Relaxed structures from a DFT study of Ta(NMe2)5 adsorbed on bare Pd(111)

They can include metastable forms and reference structures, such as a clean host or a free molecule. Learned potentials proposed many of the starting structures, and made any amorphous part.

A slab (C10H30N5Pd64Ta), relaxed in r2SCAN+rVV10 with the first 32 atoms held:
110
Lattice="11.0037 0 0 -5.5019 9.5295 0 0 0 31" pbc="T T F"
Pd 0 1.589 5
Pd 2.751 1.589 5
Pd 5.503 1.589 5
Pd 8.254 1.589 5
Pd -1.375 3.971 5
Pd 1.375 3.971 5
Pd 4.127 3.971 5
Pd 6.878 3.971 5
Pd -2.751 6.354 5
Pd 0 6.354 5
Pd 2.751 6.354 5
Pd 5.503 6.354 5
Pd -4.127 8.736 5
Pd -1.375 8.736 5
Pd 1.375 8.736 5
Pd 4.127 8.736 5
Pd 1.375 0.794 7.246
Pd 4.127 0.794 7.246
Pd 6.878 0.794 7.246
Pd 9.629 0.794 7.246
Pd 0 3.177 7.246
Pd 2.751 3.177 7.246
Pd 5.503 3.177 7.246
Pd 8.254 3.177 7.246
Pd -1.375 5.559 7.246
Pd 1.375 5.559 7.246
Pd 4.127 5.559 7.246
Pd 6.878 5.559 7.246
Pd -2.751 7.942 7.246
Pd 0 7.942 7.246
Pd 2.751 7.942 7.246
Pd 5.503 7.942 7.246
Pd 0.001 0.025 9.509
Pd 2.752 0.001 9.462
Pd 8.257 0.029 9.512
Pd 1.349 2.369 9.493
Pd 4.126 2.384 9.456
Pd 6.904 2.375 9.507
Pd -2.725 4.743 9.502
Pd -0.025 4.742 9.484
Pd 2.751 4.764 9.452
Pd 5.522 4.759 9.47
Pd -4.12 7.146 9.463
Pd -1.375 7.142 9.463
Pd 1.378 7.144 9.454
Pd 4.133 7.157 9.461
Pd 0.003 9.527 9.454
Pd 9.613 2.357 9.67
Pd 2.76 1.59 11.705
Pd 5.486 1.593 11.672
Pd 1.402 3.991 11.674
Pd 4.137 3.988 11.717
Pd 6.884 3.993 11.737
Pd -2.732 6.356 11.715
Pd 0.006 6.358 11.704
Pd 2.77 6.355 11.711
Pd 5.512 6.355 11.725
Pd -4.111 8.725 11.707
Pd -1.371 8.73 11.716
Pd 1.379 8.713 11.695
Pd 4.132 8.719 11.709
Pd -1.354 3.986 11.948
Pd 0.021 1.616 11.953
Pd 8.268 1.625 12.073
H 5.652 1.025 13.634
H 0.964 4.643 13.615
H 2.017 8.863 13.724
H 2.34 1.374 13.882
H 6.062 2.773 13.921
H -2.252 5.848 13.931
H 6.964 5.888 13.943
H 4.794 9.155 13.924
N 0.223 1.535 14.02
H -4.455 9.106 14.101
N 7.671 1.416 14.185
C 6.25 1.75 14.244
H 1.743 3.012 14.231
H 0.372 6.146 14.319
C 0.136 0.122 14.407
C 1.566 1.961 14.424
Ta 9.31 2.911 14.495
C -3.142 5.632 14.538
C 7.765 0.004 14.579
C 0.65 5.103 14.563
N 7.829 4.239 14.948
H 3.253 9.275 14.935
N -0.452 4.397 15.167
H 1.53 5.147 15.225
H 5.858 1.618 15.263
H -3.136 6.304 15.409
H 1.535 9.3 15.364
H 0.033 0.032 15.498
H 1.721 1.755 15.49
H 5.816 4.376 15.586
C 6.812 4.118 15.975
H -0.981 6.133 16.243
N 9.462 2.066 16.352
H 6.768 3.119 16.394
C -0.747 5.076 16.423
H 7.506 1.309 16.632
H 0.419 2.758 16.703
H 7.025 4.817 16.797
H -1.584 4.614 16.942
C 8.458 1.382 17.143
H 0.129 5.056 17.087
C -0.348 2.158 17.18
H 8.779 0.363 17.409
H 0.064 1.159 17.388
H 8.291 1.92 18.088
H -0.586 2.606 18.155

A slab (C10H30N5Pd64Ta), relaxed in r2SCAN+rVV10 with the first 32 atoms held:
110
Lattice="11.0037 0 0 -5.5019 9.5295 0 0 0 31" pbc="T T F"
Pd 0 1.589 5
Pd 2.751 1.589 5
Pd 5.503 1.589 5
Pd 8.254 1.589 5
Pd -1.375 3.971 5
Pd 1.375 3.971 5
Pd 4.127 3.971 5
Pd 6.878 3.971 5
Pd -2.751 6.354 5
Pd 0 6.354 5
Pd 2.751 6.354 5
Pd 5.503 6.354 5
Pd -4.127 8.736 5
Pd -1.375 8.736 5
Pd 1.375 8.736 5
Pd 4.127 8.736 5
Pd 1.375 0.794 7.246
Pd 4.127 0.794 7.246
Pd 6.878 0.794 7.246
Pd 9.629 0.794 7.246
Pd 0 3.177 7.246
Pd 2.751 3.177 7.246
Pd 5.503 3.177 7.246
Pd 8.254 3.177 7.246
Pd -1.375 5.559 7.246
Pd 1.375 5.559 7.246
Pd 4.127 5.559 7.246
Pd 6.878 5.559 7.246
Pd -2.751 7.942 7.246
Pd 0 7.942 7.246
Pd 2.751 7.942 7.246
Pd 5.503 7.942 7.246
Pd 0.005 0 9.482
Pd -1.368 2.382 9.479
Pd 1.379 2.38 9.478
Pd 4.131 2.382 9.478
Pd 6.88 2.382 9.48
Pd -2.747 4.761 9.482
Pd 0.004 4.766 9.479
Pd 2.758 4.763 9.483
Pd 5.504 4.767 9.49
Pd -4.123 7.146 9.478
Pd -1.369 7.144 9.482
Pd 1.376 7.146 9.49
Pd 4.132 7.144 9.482
Pd -2.747 9.524 9.477
Pd 0.005 9.528 9.483
Pd 2.753 9.527 9.476
Pd 2.76 1.571 11.731
Pd 5.516 1.582 11.742
Pd 8.272 1.593 11.73
Pd -1.364 3.955 11.748
Pd 1.385 3.956 11.73
Pd 4.144 3.953 11.749
Pd 6.899 3.957 11.743
Pd -2.737 6.347 11.73
Pd 2.766 6.346 11.743
Pd 5.522 6.353 11.749
Pd -4.108 8.737 11.747
Pd -1.367 8.735 11.741
Pd 1.386 8.739 11.748
Pd 4.143 8.738 11.729
Pd 0.015 1.582 11.75
Pd 0.008 6.341 11.75
H -0.2 5.841 13.692
H 5.769 6.895 13.675
H 4.164 3.556 13.967
H 2.43 3.978 14.026
H 3.134 8.765 14.022
H 1.401 9.185 13.979
H 5.263 5.339 14.426
H 0.31 7.399 14.435
C 3.264 3.616 14.636
C 2.305 9.126 14.64
H 0.266 3.809 14.687
C -0.005 6.386 14.667
C 5.579 6.352 14.653
H 5.307 8.93 14.665
H 8.018 0.638 14.929
H 3.056 2.574 14.926
H 6.57 6.328 15.131
H -0.993 6.413 15.151
N 0.965 5.664 15.443
N 4.613 7.076 15.432
C 0.461 4.314 15.65
C 5.119 8.428 15.631
N 3.493 4.472 15.765
N 2.088 8.269 15.771
H 5.493 3.811 16.033
Ta 2.791 6.371 16.069
H 0.089 8.928 16.056
H 1.163 3.709 16.219
H -0.497 4.349 16.187
H 6.081 8.395 16.161
H 4.42 9.034 16.203
C 4.556 3.933 16.598
C 1.031 8.807 16.613
H 6.812 0.272 16.99
H 4.28 2.939 16.978
H 4.756 4.588 17.447
H 0.839 8.152 17.464
N 2.799 6.37 18.034
H 1.407 4.809 18.212
H 4.194 7.93 18.2
C 2.006 5.466 18.841
C 3.598 7.275 18.835
H 2.648 4.842 19.477
H 1.324 6.023 19.5
H 4.283 6.719 19.49
H 2.961 7.901 19.474

A slab (C10H30N5Pd64Ta), relaxed in r2SCAN+rVV10 with the first 32 atoms held:
110
Lattice="11.0037 0 0 -5.5019 9.5295 0 0 0 31" pbc="T T F"
Pd 0 1.589 5
Pd 2.751 1.589 5
Pd 5.503 1.589 5
Pd 8.254 1.589 5
Pd -1.375 3.971 5
Pd 1.375 3.971 5
Pd 4.127 3.971 5
Pd 6.878 3.971 5
Pd -2.751 6.354 5
Pd 0 6.354 5
Pd 2.751 6.354 5
Pd 5.503 6.354 5
Pd -4.127 8.736 5
Pd -1.375 8.736 5
Pd 1.375 8.736 5
Pd 4.127 8.736 5
Pd 1.375 0.794 7.246
Pd 4.127 0.794 7.246
Pd 6.878 0.794 7.246
Pd 9.629 0.794 7.246
Pd 0 3.177 7.246
Pd 2.751 3.177 7.246
Pd 5.503 3.177 7.246
Pd 8.254 3.177 7.246
Pd -1.375 5.559 7.246
Pd 1.375 5.559 7.246
Pd 4.127 5.559 7.246
Pd 6.878 5.559 7.246
Pd -2.751 7.942 7.246
Pd 0 7.942 7.246
Pd 2.751 7.942 7.246
Pd 5.503 7.942 7.246
Pd 2.761 0.001 9.442
Pd 1.371 2.379 9.445
Pd -1.37 7.142 9.44
Pd 5.517 0.004 9.452
Pd 8.256 0.001 9.463
Pd 4.134 2.416 9.476
Pd 6.877 2.414 9.505
Pd 9.623 2.381 9.466
Pd 8.223 4.744 9.516
Pd -0.013 4.761 9.457
Pd 2.771 4.767 9.515
Pd 1.413 7.126 9.507
Pd 6.849 7.136 9.476
Pd 5.49 9.527 9.451
Pd 5.517 4.777 9.634
Pd 4.137 7.114 9.587
Pd -2.707 6.353 11.64
Pd -0.013 1.59 11.716
Pd 2.748 1.575 11.675
Pd 5.482 1.562 11.681
Pd 8.255 1.587 11.72
Pd 1.351 3.941 11.677
Pd -1.384 3.953 11.732
Pd 0.007 6.347 11.704
Pd -1.355 8.734 11.702
Pd 1.385 8.729 11.715
Pd -4.122 8.774 11.657
Pd 4.124 8.76 11.724
Pd 4.09 3.963 11.895
Pd 2.761 6.31 11.923
Pd 6.829 3.942 12.045
Pd 5.522 6.377 12.013
H 2.471 2.811 13.559
H -2.95 5.891 13.626
H -3.099 7.7 13.58
H 5.289 1.91 13.792
H 7.055 1.614 13.926
H 5.711 8.76 13.928
H 1.448 4.414 14.03
H 0.577 5.953 13.997
N 2.69 6.147 14.03
H 3.208 8.213 14.05
N 6.128 6.682 14.113
C -3.419 6.771 14.097
N 6.48 3.635 14.22
H 1.488 7.88 14.21
C 6.207 2.192 14.325
Ta 4.699 4.997 14.319
H 3.216 1.466 14.445
C 1.461 5.433 14.408
C 2.49 7.529 14.501
C 2.789 2.476 14.557
H 8.523 3.228 14.612
C 5.704 7.971 14.699
C 7.691 3.801 15.043
H 8.003 4.829 15.143
H -3.004 6.858 15.114
H 4.717 7.905 15.137
H 1.886 2.381 15.18
N 3.738 3.395 15.157
H 6.085 1.9 15.375
H 1.343 5.407 15.5
H -4.6 8.271 15.486
H 2.565 7.581 15.596
H 7.495 3.41 16.052
N 4.738 5.639 16.265
H 4.262 1.78 16.404
H 6.794 6.101 16.407
C 4.031 2.849 16.479
H 2.729 5.206 16.727
H 4.873 3.352 16.949
C 5.898 6.077 17.015
H 3.155 2.929 17.136
C 3.609 5.653 17.176
H 3.368 6.685 17.47
H 5.746 7.072 17.459
H 6.084 5.385 17.851
H 3.837 5.11 18.104

A slab (C10H30N5Pd64Ta), relaxed in r2SCAN+rVV10 with the first 32 atoms held:
110
Lattice="11.0037 0 0 -5.5019 9.5295 0 0 0 31" pbc="T T F"
Pd 0 1.589 5
Pd 2.751 1.589 5
Pd 5.503 1.589 5
Pd 8.254 1.589 5
Pd -1.375 3.971 5
Pd 1.375 3.971 5
Pd 4.127 3.971 5
Pd 6.878 3.971 5
Pd -2.751 6.354 5
Pd 0 6.354 5
Pd 2.751 6.354 5
Pd 5.503 6.354 5
Pd -4.127 8.736 5
Pd -1.375 8.736 5
Pd 1.375 8.736 5
Pd 4.127 8.736 5
Pd 1.375 0.794 7.246
Pd 4.127 0.794 7.246
Pd 6.878 0.794 7.246
Pd 9.629 0.794 7.246
Pd 0 3.177 7.246
Pd 2.751 3.177 7.246
Pd 5.503 3.177 7.246
Pd 8.254 3.177 7.246
Pd -1.375 5.559 7.246
Pd 1.375 5.559 7.246
Pd 4.127 5.559 7.246
Pd 6.878 5.559 7.246
Pd -2.751 7.942 7.246
Pd 0 7.942 7.246
Pd 2.751 7.942 7.246
Pd 5.503 7.942 7.246
Pd -2.751 4.768 9.448
Pd -4.127 7.159 9.445
Pd -0.001 0.004 9.46
Pd 2.761 0.005 9.466
Pd -1.373 2.38 9.461
Pd 1.378 2.401 9.475
Pd 4.128 2.386 9.469
Pd 6.879 2.379 9.47
Pd 0.006 4.787 9.51
Pd 2.755 4.787 9.523
Pd 5.503 4.764 9.453
Pd -1.337 7.142 9.503
Pd 4.091 7.139 9.496
Pd 0.017 9.521 9.475
Pd 2.737 9.519 9.472
Pd 1.375 7.099 9.693
Pd 0.014 1.598 11.729
Pd 2.756 1.598 11.733
Pd 5.505 1.61 11.731
Pd 8.257 1.605 11.729
Pd -1.381 3.953 11.678
Pd 1.383 3.971 11.744
Pd 4.134 3.962 11.711
Pd 6.881 3.973 11.711
Pd -2.766 6.369 11.668
Pd 5.526 6.364 11.667
Pd -4.113 8.755 11.721
Pd -1.375 8.775 11.712
Pd 4.142 8.777 11.692
Pd 1.378 8.792 11.785
Pd 0.002 6.377 12.043
Pd 2.769 6.392 12.065
H 5.058 7.668 13.748
H -2.257 4.935 13.809
H 5.216 5.484 13.798
H 1.21 3.554 13.889
H -2.445 7.249 13.863
H 0.762 9.084 13.918
H -0.729 4.094 14.133
H 3.862 4.384 14.143
N -0.609 6.228 14.087
N 3.352 6.455 14.109
H 3.566 8.577 14.111
H -1.09 8.303 14.282
C -1.322 4.971 14.394
C 4.289 5.358 14.387
C 4.132 7.677 14.352
C -1.526 7.321 14.469
H 7.562 0.492 14.644
H 2.562 2.786 14.702
C 1.634 3.344 14.887
C 1.219 9.354 14.885
Ta 1.258 6.34 15.025
H 0.935 2.676 15.415
H 4.584 5.373 15.446
H 4.447 7.719 15.404
H 5.98 0.406 15.457
H -1.583 4.939 15.458
H -1.794 7.227 15.527
N 1.885 4.558 15.638
N 1.665 8.187 15.62
H 3.287 9.153 16.541
H 3.605 3.828 16.6
C 2.635 4.28 16.842
N 0.26 6.285 16.836
C 2.4 8.564 16.806
H 0.058 4.185 17.008
H -0.177 8.349 17.014
H 2.81 5.194 17.414
H 2.723 7.683 17.364
H 2.102 3.572 17.49
H 1.789 9.184 17.475
C -0.154 5.093 17.564
C -0.271 7.423 17.573
H -1.234 5.121 17.763
H -1.335 7.273 17.798
H 0.339 5.029 18.545
H 0.235 7.545 18.543

A slab (C10H30N5Pd64Ta), relaxed in rev-vdW-DF2 with the first 32 atoms held:
110
Lattice="11.0752 0 0 -5.5376 9.5914 0 0 0 31.2015" pbc="T T F"
Pd 0 1.599 5.032
Pd 2.769 1.599 5.032
Pd 5.539 1.599 5.032
Pd 8.308 1.599 5.032
Pd -1.384 3.997 5.032
Pd 1.384 3.997 5.032
Pd 4.154 3.997 5.032
Pd 6.923 3.997 5.032
Pd -2.769 6.395 5.032
Pd 0 6.395 5.032
Pd 2.769 6.395 5.032
Pd 5.539 6.395 5.032
Pd -4.154 8.793 5.032
Pd -1.384 8.793 5.032
Pd 1.384 8.793 5.032
Pd 4.154 8.793 5.032
Pd 1.384 0.799 7.293
Pd 4.154 0.799 7.293
Pd 6.923 0.799 7.293
Pd 9.692 0.799 7.293
Pd 0 3.198 7.293
Pd 2.769 3.198 7.293
Pd 5.539 3.198 7.293
Pd 8.308 3.198 7.293
Pd -1.384 5.595 7.293
Pd 1.384 5.595 7.293
Pd 4.154 5.595 7.293
Pd 6.923 5.595 7.293
Pd -2.769 7.994 7.293
Pd 0 7.994 7.293
Pd 2.769 7.994 7.293
Pd 5.539 7.994 7.293
Pd 2.767 0.002 9.521
Pd 4.15 2.402 9.515
Pd -0.029 4.774 9.544
Pd 2.766 4.796 9.513
Pd 5.553 4.792 9.531
Pd -4.152 7.193 9.523
Pd -1.387 7.191 9.521
Pd 1.385 7.19 9.513
Pd 4.157 7.204 9.522
Pd -0.001 9.59 9.513
Pd -0.002 0.028 9.568
Pd 8.308 0.031 9.569
Pd 1.354 2.386 9.553
Pd 6.948 2.39 9.568
Pd -2.747 4.775 9.559
Pd 9.673 2.374 9.741
Pd 5.518 1.604 11.744
Pd 1.403 4.021 11.744
Pd 2.774 1.602 11.773
Pd 4.16 4.013 11.79
Pd 6.924 4.014 11.803
Pd -2.754 6.399 11.782
Pd -0.001 6.402 11.772
Pd 2.783 6.399 11.783
Pd 5.543 6.397 11.797
Pd -4.142 8.784 11.776
Pd -1.386 8.789 11.789
Pd 1.382 8.772 11.759
Pd 4.156 8.78 11.775
Pd 0.015 1.632 12.041
Pd -1.376 4.014 12.026
Pd 8.318 1.634 12.18
H 5.689 1.01 13.746
H 0.908 4.658 13.722
H 1.945 8.889 13.799
H 2.357 1.403 13.995
H -2.439 5.803 14.036
H 4.847 9.219 14.042
N 0.23 1.551 14.127
H 6.116 2.752 14.086
H 6.845 5.744 14.111
H -4.461 9.183 14.205
N 7.72 1.368 14.308
H 1.745 3.052 14.318
C 6.297 1.712 14.383
C 0.159 0.134 14.522
C 1.573 1.997 14.53
H 0.35 6.172 14.457
Ta 9.352 2.888 14.625
C 0.608 5.113 14.685
C 7.778 5.556 14.69
C 2.267 9.533 14.661
H 3.275 9.232 14.947
N 7.841 4.172 15.139
N -0.515 4.424 15.282
H 5.907 1.551 15.409
H 1.497 5.128 15.353
H -3.3 6.26 15.546
H 1.573 9.291 15.486
H 0.068 0.044 15.622
H 1.728 1.81 15.61
H 5.847 4.238 15.874
C 6.877 4.015 16.217
H -1.093 6.181 16.322
N 9.555 2.039 16.486
C -0.826 5.127 16.526
H 6.888 3.009 16.641
H 7.634 1.17 16.773
H 0.411 2.841 16.837
H 7.102 4.73 17.035
H -1.649 4.65 17.068
H 0.062 5.15 17.188
C 8.607 1.254 17.261
C -0.329 2.196 17.316
H 8.985 0.228 17.453
H 0.14 1.212 17.521
H 8.447 1.724 18.252
H -0.592 2.628 18.301

A slab (C10H30N5Pd64Ta), relaxed in vdW-DF2 with the first 32 atoms held:
110
Lattice="11.5682 0 0 -5.7841 10.0183 0 0 0 32.5903" pbc="T T F"
Pd 0 1.671 5.256
Pd 2.892 1.671 5.256
Pd 5.785 1.671 5.256
Pd 8.677 1.671 5.256
Pd -1.446 4.175 5.256
Pd 1.445 4.175 5.256
Pd 4.339 4.175 5.256
Pd 7.231 4.175 5.256
Pd -2.892 6.68 5.256
Pd 0 6.68 5.256
Pd 2.892 6.68 5.256
Pd 5.785 6.68 5.256
Pd -4.339 9.184 5.256
Pd -1.446 9.184 5.256
Pd 1.445 9.184 5.256
Pd 4.339 9.184 5.256
Pd 1.445 0.835 7.618
Pd 4.339 0.835 7.618
Pd 7.231 0.835 7.618
Pd 10.123 0.835 7.618
Pd 0 3.34 7.618
Pd 2.892 3.34 7.618
Pd 5.785 3.34 7.618
Pd 8.677 3.34 7.618
Pd -1.446 5.844 7.618
Pd 1.445 5.844 7.618
Pd 4.339 5.844 7.618
Pd 7.231 5.844 7.618
Pd -2.892 8.349 7.618
Pd 0 8.349 7.618
Pd 2.892 8.349 7.618
Pd 5.785 8.349 7.618
Pd 0.003 -0.001 9.966
Pd 2.892 -0.001 9.964
Pd 5.784 0.003 9.966
Pd 8.678 0.003 9.959
Pd -1.445 2.51 9.963
Pd 1.448 2.507 9.957
Pd 4.341 2.506 9.96
Pd 7.23 2.507 9.965
Pd -2.89 5.01 9.967
Pd -0.002 5.011 9.964
Pd 2.895 5.013 9.959
Pd 5.79 5.011 9.961
Pd -4.336 7.517 9.965
Pd -1.445 7.518 9.965
Pd 1.448 7.516 9.962
Pd 4.339 7.514 9.963
Pd 0.011 1.669 12.324
Pd 2.908 1.671 12.322
Pd 5.795 1.669 12.344
Pd 8.681 1.667 12.326
Pd -1.443 4.175 12.345
Pd 1.464 4.18 12.319
Pd 4.355 4.175 12.327
Pd 7.234 4.171 12.345
Pd -2.882 6.677 12.332
Pd 0.013 6.686 12.332
Pd 2.902 6.677 12.34
Pd 5.792 6.67 12.334
Pd -4.321 9.181 12.342
Pd -1.428 9.185 12.344
Pd 1.451 9.181 12.332
Pd 4.341 9.175 12.327
H -1.407 4.176 14.599
H -4.177 9.212 14.574
H 9.308 1.076 15.049
H 2.491 2.32 15.021
H 2.347 4.082 15.083
H 3.681 9.333 15.081
H 0.161 4.382 15.405
H 5.854 8.99 15.435
C -0.903 4.291 15.592
C -4.646 9.095 15.584
C 9.233 0.202 15.698
H 3.484 0.268 15.719
C 2.579 3.184 15.682
H 8.32 3.112 15.787
H 8.185 0.094 16.018
H 3.63 3.278 15.995
H -1.282 5.237 16.006
H -4.242 8.155 15.988
N 1.466 0.217 16.44
N -1.215 3.156 16.462
C 2.929 0.217 16.669
C 8.897 3.161 16.723
N 10.142 0.316 16.844
N 1.679 3.059 16.835
Ta 0.129 1.685 17.125
H 1.533 5.175 17.147
H 4.488 8.215 17.145
H 8.614 4.096 17.227
H -2.558 9.302 17.167
H 3.232 1.056 17.29
H 8.606 2.323 17.352
C 1.801 4.257 17.691
C 4.236 9.133 17.696
H 2.839 4.377 18.035
H 3.201 9.022 18.052
H 1.153 4.179 18.564
H 4.896 9.202 18.561
N 0.145 1.674 19.137
H 2.175 1.087 19.318
H 9.687 2.258 19.362
C 1.323 1.329 19.951
C -1.018 2.009 19.976
H 1.113 0.463 20.593
H 10.28 1.162 20.623
H 1.607 2.169 20.602
H -0.796 2.869 20.624
